We ran WC on MoTaTi2C3 in No. 1 (remark: doubtful: it includes the strain energy of another functional's geometry) and found that its relative energy taking the P-1 atomic ordering with 80% unlike-species pairs as zero is -4.730 meV/atom.
When PdNiCo2Fe in No. 2 (ordered, space group P-1, 60% unlike pairs) is calculated with WC (remark: doubtful: it includes the strain energy of another functional's geometry), the relative energy taking the P-1 atomic ordering with 80% unlike-species pairs as zero is 8.480 meV/atom.